Computed values

compound; symmetry; case; functional; remark; result
NbMoRuCo; Pmmm, orthorhombic; (100) plane strained biaxially by +0.5%; PBEsol; -; "near-Fermi-level density of states (DOS, window half-width ≈ 0.2 eV) 1.071 states/eV per atom; mean magnitude of the group velocity on the Fermi surface 4.438 10⁵ m/s; strain energy 0.466 meV per atom; average in-plane normal stress (+ tensile, − compressive) 1.317 GPa"
Ag2MgHfSe4; P-3m1; -; PBEsol; -; near-Fermi-level density of states (DOS, window half-width ≈ 0.2 eV) 0.451 states/eV per atom
V2ZnAl; P4/mmm, tetragonal; lattice parameters set to Mn2ZnAl values; PW91; -; "near-Fermi-level density of states (DOS, window half-width ≈ 0.2 eV) 0.643 states/eV per atom; mean magnitude of the group velocity on the Fermi surface 3.244 10⁵ m/s"
PtO2; Fm-3m; -; r2SCAN; doubtful; near-Fermi-level density of states (DOS, window half-width ≈ 0.2 eV) 0.520 states/eV per atom
CaNi2; Fd-3m, cubic; lattice parameters set to CaPd2 values; PBE; -; "near-Fermi-level density of states (DOS, window half-width ≈ 0.2 eV) 1.059 states/eV per atom; spin polarization near E_F -25.76 %; modulus of rigidity (Hill average) 21.43 GPa; E_Hill 51.64 GPa; C11 53.89 GPa; C12 16.82 GPa"
TaWCo6; P-6m2, hexagonal; (11-20) plane strained biaxially by -3.6%; PBE; -; near-Fermi-level density of states (DOS, window half-width ≈ 0.2 eV) 0.894 states/eV per atom
Al2Sn; I4/mmm, tetragonal; lattice parameters set to Al2Pb values; rev-vdW-DF2; doubtful: it relaxed to a cell whose proportions differ from the given one's by over 8%; "near-Fermi-level density of states (DOS, window half-width ≈ 0.2 eV) 0.481 states/eV per atom; mean magnitude of the group velocity on the Fermi surface 11.63 10⁵ m/s"
IrV3O6; R3m, rhombohedral; (0001) plane strained biaxially by +3%; PBE; -; "near-Fermi-level density of states (DOS, window half-width ≈ 0.2 eV) 0.676 states/eV per atom; strain energy 21.59 meV per atom; average in-plane normal stress (+ tensile, − compressive) 5.846 GPa"
lanthanum nitride; Fm-3m, cubic; lattice parameters set to LaO values; r2SCAN+D3(BJ); -; near-Fermi-level density of states (DOS, window half-width ≈ 0.2 eV) 0.132 states/eV per atom
α-ThSi2-type lanthanum disilicide; -; -; PBE; -; near-Fermi-level density of states (DOS, window half-width ≈ 0.2 eV) 0.501 states/eV per atom
Si5C3; Pm, monoclinic; at 12 gigapascals; r2SCAN; -; near-Fermi-level density of states (DOS, window half-width ≈ 0.2 eV) 0.214 states/eV per atom
NiSn3P4; I-42m, tetragonal; at 4 gigapascals; PBEsol; doubtful; near-Fermi-level density of states (DOS, window half-width ≈ 0.2 eV) 0.073 states/eV per atom
MgNi2Ga; Fm-3m, cubic; -; PBEsol; -; "near-Fermi-level density of states (DOS, window half-width ≈ 0.2 eV) 0.593 states/eV per atom; mean magnitude of the group velocity on the Fermi surface 5.452 10⁵ m/s; modulus of rigidity (Hill average) 44.30 GPa; E_Hill 120.0 GPa; C11 154.9 GPa; C12 128.8 GPa"
NbMoN2; P63/mmc, hexagonal; -; PBE; -; near-Fermi-level density of states (DOS, window half-width ≈ 0.2 eV) 0.312 states/eV per atom
Ir2PtPdSi4; Pm, monoclinic; -; PBEsol; -; near-Fermi-level density of states (DOS, window half-width ≈ 0.2 eV) 0.147 states/eV per atom
TaWTe8; P422, tetragonal; ε_[001] = -1.5%, uniaxial; PBE+D3(BJ); -; "near-Fermi-level density of states (DOS, window half-width ≈ 0.2 eV) 0.431 states/eV per atom; strain energy 1.910 meV per atom; axial stress under uniaxial loading (tensile positive) -1.438 GPa"
MgZr2TiBi2; Immm, orthorhombic; -; LDA; -; near-Fermi-level density of states (DOS, window half-width ≈ 0.2 eV) 0.679 states/eV per atom
dinickel germanide; P63/mmc, hexagonal; ε_[0001] = +2%, uniaxial; r2SCAN; -; near-Fermi-level density of states (DOS, window half-width ≈ 0.2 eV) 0.585 states/eV per atom
IrRh2Sn; I4/mmm, tetragonal; ε_[001] = +2.4%, uniaxial; PBE; -; "near-Fermi-level density of states (DOS, window half-width ≈ 0.2 eV) 1.261 states/eV per atom; mean magnitude of the group velocity on the Fermi surface 2.094 10⁵ m/s; strain energy 5.681 meV per atom; axial stress under uniaxial loading (tensile positive) 4.875 GPa"
θ-tantalum nitride; -; (0001) plane strained biaxially by -4.5%, remaining dimensions unchanged; PBEsol; -; "near-Fermi-level density of states (DOS, window half-width ≈ 0.2 eV) 0.031 states/eV per atom; strain energy 135.6 meV per atom; average in-plane normal stress (+ tensile, − compressive) -49.93 GPa"
gold dioxide; Cmcm, orthorhombic; -; PBEsol; -; near-Fermi-level density of states (DOS, window half-width ≈ 0.2 eV) 0.772 states/eV per atom
Nb3V3SnGe; Pmm2, orthorhombic; ε_[010] = -0.8%, uniaxial; PBE; -; "near-Fermi-level density of states (DOS, window half-width ≈ 0.2 eV) 1.344 states/eV per atom; strain energy 0.522 meV per atom; axial stress under uniaxial loading (tensile positive) -1.296 GPa"
FeCo9; P-6m2, hexagonal; [1-100] axis strained by +4.5%, remaining dimensions unchanged; PBEsol; -; "near-Fermi-level density of states (DOS, window half-width ≈ 0.2 eV) 0.977 states/eV per atom; spin polarization near E_F -66.16 %; largest on-site spin moment 2.569 μB"
PtSSe; P-6m2, hexagonal; lattice parameters set to MoSSe values; PBE+D3(BJ); -; near-Fermi-level density of states (DOS, window half-width ≈ 0.2 eV) 0.717 states/eV per atom